Computed values

Formula	Space group	System	Theory	Remark	Result
ordered In0.25Al0.75As	P-43m	P at an interstitial site, chemically ordered alloy	r2SCAN with HSE06 band edges	a lower state may be missing; a further charge may be stable	highest stable charge 1 e; lowest stable charge -1 e
rhombohedral YOF	R-3m	Gd-for-Y substitution	HSE06 hybrid DFT	the carriers may be the host's own; a further charge may be stable	highest stable charge 0.00 e
rhombohedral BaTiO3	-	Ru-for-Ti substitution	DD-RSH-CAM	-	highest stable charge 3 e; lowest stable charge -2 e
zinc-blende InSb	F-43m	Re on In's site	DD-RSH-CAM	this method missed its lab check	highest stable charge 1 e; lowest stable charge 0.00 e
ordered GeSe0.25S0.75	P-1	Mg at an interstitial site, chemically ordered alloy	HSE06 hybrid DFT	a further charge may be stable; a lower state may be missing; this method missed its lab check	highest stable charge 2 e
YAG (Y3Al5O12)	Ia-3d	vanadium-for-Al substitution, Wyckoff 16a site, 6-fold coordinated by O, mean neighbour distance 1.92 Å	r2SCAN with HSE06 band edges	this method missed its lab check	highest stable charge 2 e; lowest stable charge -1 e
zinc-blende ZnS	F-43m	Bi on Zn's site	HSE06 hybrid DFT	a charge may not be stable; a further charge may be stable	highest stable charge 1 e
antimonselite (Sb2Se3)	-	Sr-for-Sb substitution, 4c Wyckoff site, 6 Se neighbors, mean distance 2.95 Å	DD-RSH-CAM	this method missed its lab check	highest stable charge 1 e; lowest stable charge -1 e
Bi1 Sb1 Te3	P2/m	O at an interstitial site, chemically ordered alloy	HSE06 hybrid DFT	a lower state may be missing; a further charge may be stable; a charge may not be stable; this method missed its lab check	highest stable charge 0.00 e; lowest stable charge -2 e
ordered Ga0.5Al0.5Sb	P-4m2	Mo-for-Al substitution, chemically ordered alloy	HSE06 hybrid DFT	-	highest stable charge 1 e; lowest stable charge -1 e
ordered Ga0.25Al0.75P	P-43m	Cr-for-Al substitution, chemically ordered alloy	HSE06 hybrid DFT	this method missed its lab check	highest stable charge 1 e; lowest stable charge -1 e
Al2SbAs	P-4m2	F on As's site, an ordered alloy	HSE06 hybrid DFT	a further charge may be stable	highest stable charge 2 e; lowest stable charge 0.00 e
hafnon (HfSiO4)	-	Ta-for-Si substitution	r2SCAN with HSE06 band edges	a further charge may be stable; this method missed its lab check	highest stable charge 1 e
ordered Mg0.5Zn0.5O	Pmc2_1	Zr-for-Mg substitution, chemically ordered alloy	r2SCAN with HSE06 band edges	a further charge may be stable	highest stable charge 2 e; lowest stable charge 1 e
ordered Ga0.875Al0.125As	F-43m	N at an interstitial site, chemically ordered alloy	r2SCAN with HSE06 band edges	a lower state may be missing	highest stable charge 1 e; lowest stable charge -1 e
Ga3AlP4	P-43m	interstitial Mg, an ordered alloy	DD-RSH-CAM	a further charge may be stable; a lower state may be missing; this method missed its lab check	highest stable charge 2 e; lowest stable charge 0.00 e